Computed values

Q: What does DFT (r2SCAN) give for the Ga4N2PAs (010) surface in Cm (t_film = 5.3 Å)?
A: The VBM depth below vacuum is 5.44 eV.

Task: estimate the SG4 result for the Cu2HgGeS2Te2 (110) surface in Fmm2 (t_film = 14.5 Å) (remark: doubtful: the cells may differ in a second way, such as a distortion that only some of them made, so their differences needn't come from the stated change).
Answer: VBM depth below vacuum 4.95 eV

Task: estimate the DFT (PBEsol) result for the Cs2NbSeCl5 (100) surface in I4mm (t_film = 3.6 Å).
Answer: VBM depth below vacuum 6.12 eV

Task: estimate the WC result for the CsLiTeCl6 (11-20) surface in P312 (t_film = 6.6 Å).
Answer: VBM depth below vacuum 6.41 eV

Task: estimate the rev-vdW-DF2 result for a nanosheet of ordered BiOCl0.5Br0.5 in P4mm (2L) (remark: doubtful).
Answer: VBM depth below vacuum 7.38 eV

Q: What does r2SCAN+SOC give for the (110) surface of HgSb2 in I41/amd (4.1 Å film)?
A: The VBM depth below vacuum is 4.41 eV.

Task: estimate the r2SCAN+D3(BJ) result for the (010) surface of Cd3ZnS3Se in Cm (6.1 Å film).
Answer: VBM depth below vacuum 6.24 eV

Task: estimate the hybrid DFT (HSE06) result for the Pb2CdSe3 (10-10) surface in P-3m1 (t_film = 3.6 Å).
Answer: VBM depth below vacuum 4.84 eV

Q: What does DFT (r2SCAN) give for the K2NiF4-type dicalcium silicate (100) surface (t_film = 8.9 Å)?
A: The VBM depth below vacuum is 4.22 eV.

Task: estimate the hybrid DFT (HSE06) result for the (110) surface of BaCa3Se4 in P4/mmm (9.2 Å film).
Answer: VBM depth below vacuum 4.91 eV

Q: What does HSE12 give for the ordered HgSe0.5Te0.5 (100) surface in Pmn21 (t_film = 9.0 Å)?
A: The VBM depth below vacuum is 5.74 eV.

Q: What does r2SCAN+D3(BJ)-ATM give for the CuIn2Se3Cl (010) surface in Cm (t_film = 8.2 Å)?
A: The VBM depth below vacuum is 5.13 eV.

Q: What does DFT (LDA) give for the B4NP2As (010) surface in Cm (t_film = 7.6 Å)?
A: The VBM depth below vacuum is 5.64 eV.

Task: estimate the vdW-DF3-opt2 result for the ordered PbSe0.75Te0.25 (110) surface in P4/mmm (t_film = 15.5 Å).
Answer: VBM depth below vacuum 4.65 eV

Q: What does DFT (PBEsol) give for the ordered Ga0.5Al0.5P0.75As0.25 (11-20) surface in P3m1 (t_film = 9.7 Å)?
A: The VBM depth below vacuum is 5.53 eV.

Task: estimate the DFT (PBEsol) result for the KCaBiI6 (11-20) surface in P312 (t_film = 15.8 Å).
Answer: VBM depth below vacuum 6.24 eV